Calculated properties

Experiment gives HgTe (F-43m) a Poisson's ratio of 0.35 (290 K, Hill average from single-crystal stiffnesses), a longitudinal speed of sound of 2.76 km/s (298 K) and a Debye temperature of 147 K. WC gives wurtzite HgTe (P63mc) a stiffness matrix element C44 of 11.21 GPa, a Poisson's ratio from the Hill-averaged bulk and shear moduli of 0.354, a longitudinal sound speed in the polycrystalline material of 2.749 km s⁻¹, a shear sound speed (polycrystalline) of 1.307 km s⁻¹ and a θ_D^el of 134.2 K.
MACE-MPA-0 (machine-learned potential) gives Ca6MoO18W3 (R3) a stiffness matrix element C44 of 25.02 GPa, a Poisson's ratio from the Hill-averaged bulk and shear moduli of 0.329, a longitudinal sound speed in the polycrystalline material of 4.836 km s⁻¹, a shear sound speed (polycrystalline) of 2.441 km s⁻¹ and a θ_D^el of 332.7 K.
MACE-MPA-0 (machine-learned potential) gives AuBa2N (R-3m) a stiffness matrix element C44 of 19.10 GPa, a Poisson's ratio from the Hill-averaged bulk and shear moduli of 0.314, a longitudinal sound speed in the polycrystalline material of 2.861 km s⁻¹, a shear sound speed (polycrystalline) of 1.490 km s⁻¹ and a θ_D^el of 161.6 K.
PBEsol+D3(BJ) predicts that AuBr2Cs (P4/nmm) has a stiffness matrix element C44 of -0.47 GPa.
MACE-MPA-0 (machine-learned potential) gives Hg3S2Se (P-4m2) a stiffness matrix element C44 of 21.94 GPa, a Poisson's ratio from the Hill-averaged bulk and shear moduli of 0.358, a longitudinal sound speed in the polycrystalline material of 2.965 km s⁻¹, a shear sound speed (polycrystalline) of 1.394 km s⁻¹ and a θ_D^el of 153.1 K.
GFN1-xTB (tight binding) gives Rh8V (I4/mmm) a stiffness matrix element C44 of 122.9 GPa, a Poisson's ratio from the Hill-averaged bulk and shear moduli of 0.265, a longitudinal sound speed in the polycrystalline material of 5.255 km s⁻¹, a shear sound speed (polycrystalline) of 2.971 km s⁻¹ and a θ_D^el of 413.9 K.
SevenNet-0 (machine-learned potential) predicts that BaEu4Y4 (I4/mmm) has a stiffness matrix element C44 of 8.92 GPa, a Poisson's ratio from the Hill-averaged bulk and shear moduli of 0.348, a longitudinal sound speed in the polycrystalline material of 2.432 km s⁻¹, a shear sound speed (polycrystalline) of 1.174 km s⁻¹ and a θ_D^el of 116.0 K.
PET-OMAD-S (machine-learned potential) gives Al2LaSiZn (I4mm) a stiffness matrix element C44 of 34.80 GPa, a Poisson's ratio from the Hill-averaged bulk and shear moduli of 0.322, a longitudinal sound speed in the polycrystalline material of 4.944 km s⁻¹, a shear sound speed (polycrystalline) of 2.536 km s⁻¹ and a θ_D^el of 318.4 K.
PET-MAD-S 1.6 (machine-learned potential) predicts that AlB2InP4 (P3m1) has a stiffness matrix element C44 of 41.79 GPa, a Poisson's ratio from the Hill-averaged bulk and shear moduli of 0.265, an empirically predicted hardness H_V of 8.192 GPa, a longitudinal sound speed in the polycrystalline material of 6.939 km s⁻¹, a shear sound speed (polycrystalline) of 3.925 km s⁻¹ and a θ_D^el of 506.1 K.
PET-OMat-S (machine-learned potential) predicts that Al3ErPt4Sr2 (P-4m2) has a stiffness matrix element C44 of 24.81 GPa, a Poisson's ratio from the Hill-averaged bulk and shear moduli of 0.370, a longitudinal sound speed in the polycrystalline material of 3.509 km s⁻¹, a shear sound speed (polycrystalline) of 1.594 km s⁻¹ and a θ_D^el of 192.0 K.
PET-OMat-S (machine-learned potential) gives EuPRu2Si (I4mm) a stiffness matrix element C44 of 75.45 GPa, a Poisson's ratio from the Hill-averaged bulk and shear moduli of 0.201, a longitudinal sound speed in the polycrystalline material of 5.126 km s⁻¹, a shear sound speed (polycrystalline) of 3.135 km s⁻¹ and a θ_D^el of 399.7 K.
MACE-MPA-0 (machine-learned potential) gives Au2EuMg2 (I4/mmm) a stiffness matrix element C44 of 22.96 GPa and a Poisson's ratio from the Hill-averaged bulk and shear moduli of 0.350.
r2SCAN meta-GGA predicts that C2Mn3Zn (P63/mmc) (ferromagnetic configuration) (remark: doubtful) has a stiffness matrix element C44 of 95.45 GPa, a Poisson's ratio from the Hill-averaged bulk and shear moduli of 0.246, a longitudinal sound speed in the polycrystalline material of 6.619 km s⁻¹, a shear sound speed (polycrystalline) of 3.842 km s⁻¹ and a θ_D^el of 580.2 K.
PET-OMat-S (machine-learned potential) predicts that Pt5Zn (P4/mmm) has a stiffness matrix element C44 of 74.09 GPa, a Poisson's ratio from the Hill-averaged bulk and shear moduli of 0.382, a longitudinal sound speed in the polycrystalline material of 3.940 km s⁻¹, a shear sound speed (polycrystalline) of 1.724 km s⁻¹ and a θ_D^el of 233.6 K.
PET-OMat-S (machine-learned potential) predicts that Hf2NiRh (P4/mmm) has a stiffness matrix element C44 of 48.16 GPa and a Poisson's ratio from the Hill-averaged bulk and shear moduli of 0.437.
DFT (PBEsol) gives InSr2 (P-62m) a stiffness matrix element C44 of 16.57 GPa, a Poisson's ratio from the Hill-averaged bulk and shear moduli of 0.311, a longitudinal sound speed in the polycrystalline material of 2.929 km s⁻¹, a shear sound speed (polycrystalline) of 1.535 km s⁻¹ and a θ_D^el of 151.3 K.